DFT results

| formula | symmetry | case | theory | remark | result | measured |
|---|---|---|---|---|---|---|
| rhombohedral mercuric silicofluoride | R-3 | - | DFT-r2SCAN | - | ΔE_f -2.73 eV per atom | - |
| rhombohedral Sn-Pb compound SnPb3 | R3m | - | HISS | - | density of states N(E) averaged over approximately E_F ± 0.4 eV 0.158 states/eV per atom | - |
| orthorhombic Nb-Ru-Ir-Co compound NbRuIrCo | Pmmm | - | DFT-r2SCAN | - | intrinsic resistivity at 300 K 12.4 μΩ cm | - |
| orthorhombic Ta-Cu-Ga-Al compound TaCuGaAl | Pmmm | - | PET-MAD-S 1.6 (machine-learned potential) | - | ΔE_f -0.23 eV per atom | - |
| tetragonal Fe-Co compound Fe4Co5 | I4/mmm | - | DFT-r2SCAN | doubtful: it relaxed to a cell whose proportions differ from the given one's by over 8% | net magnetization 2.26 μB/atom | - |
| tetragonal Mg-Fe-Pt compound MgFePt2 | P4/mmm | -0.5% (001) biaxial strain | DFT-PBEsol | - | wavenumber of the lowest-lying optical phonon at the Brillouin zone centre (negative if imaginary) 83.61 cm-1 | - |
| V2C | R-3m | on the lattice of Mo2C | DFT-PBEsol | - | calculated band gap 0.00 eV | unstrained VC0.5 (alloy, orthorhombic, Pbcn): band gap 0 eV (a metal, no gap) |
| rhombohedral In3Al2N2P3 | R3m | - | DFT-r2SCAN | - | lattice parameter along the a axis 3.791 Å; c 46.48 Å; density 4.473 g/cc; average distance from each atom to its closest neighbor 2.215 Å | - |
| trigonal GaB2NP2 | P3m1 | at the lattice parameters of GaB2NAs2 | DFT-HSE06 | - | calculated band gap 1.50 eV | - |
| orthorhombic In3AlP3Sb | Pmm2 | - | PET-OMat-S (machine-learned potential) | without LO-TO splitting | ω_max(Γ) 380 cm-1 | - |
| cubic Li-Lu-Ni-Sn compound LiLuNiSn | F-43m | - | DFT-PBEsol | - | average electron effective mass 0.71 m_0 | - |
| CaCdMgSi2 | I-4m2 | - | DFT-HSE06 | - | B_0 60 GPa | - |
| cubic Co-Ga-Sn compound CoGaSn | F-43m | - | rSCAN | - | atomic volume 16.8 A^3/atom | - |
| tetragonal Hf-Ti-Zn-Ga compound HfTiZnGa | I-4m2 | - | r2SCAN+SOC | - | ΔE_f -0.36 eV per atom | - |
| Ga3P2As | Pmn21 | - | DFT (LDA) | - | ΔE_f -0.36 eV per atom | - |
| orthorhombic Ta-Nb compound Ta5Nb | Cmmm | - | PET-OMat-S (machine-learned potential) | - | wavenumber of the lowest-lying optical phonon at the Brillouin zone centre (negative if imaginary) 74.16 cm-1 | - |
| rhombohedral indium aluminum nitride (InAlN2) | R3m | - | GW (G0W0 from HSE06) | - | calculated band gap 2.28 eV | Al0.5In0.5N (alloy, wurtzite, P63mc): optical gap 2.56 eV (film, sputtered on sapphire, degenerate n-type 10^20-10^21 cm-3, Burstein-Moss shifted) |
| rhombohedral Ge3La2S6 | R3m | - | rVV10 | - | c33 39.78 GPa; c44 14.65 GPa; Poisson's ratio (Hill) 0.286 | - |
| trigonal Hg2Mg4SeTe5 | P3m1 | uniaxial strain ε = +1.6% along [11-20] | PET-OMat-S (machine-learned potential) | - | elastic strain energy 0.886 meV/atom; axial stress under uniaxial loading (tensile positive) 0.524 GPa | - |
| tetragonal Mg-Hf-Cu compound Mg2Hf3Cu | P4/mmm | - | DFT (LDA) | doubtful: it includes the strain energy of another functional's geometry | ΔE_f 0.12 eV per atom | - |
| monoclinic LiH3S2 | C2/m | - | DFT (LDA) | doubtful: it includes the strain energy of another functional's geometry | ΔE_f -0.55 eV per atom | - |
| LaSc2H3At6 | Cm | - | DFT (LDA) | - | ΔE_f -1.17 eV per atom | - |
| orthorhombic cesium gold chloride (Cs3Au2Cl) | Immm | - | DFT-HSE06 | - | atomic volume 48.7 A^3/atom | - |
| cubic In-Cu-Sn compound InCu4Sn | F-43m | - | AM05+SOC | - | calculated band gap 0.00 eV | - |